Formula; Space group; System; Method; Remark; Ionization potential [eV]
MoSSe; R3m; sheet, 1 layer; HSE06+D3; doubtful; 6.42
La2WN4; Fddd; (001) surface plane, 6.6 Å thick film; BEEF-vdW; -; 5.16
SnGeO3; P2_1/c; 2D sheet, 2L; DFT-LDA; -; 5.99
ordered Mg0.2Cd0.4Zn0.4Se; R3m; (11-20) surface plane, 6.2 Å thick film; HSE03; -; 6.17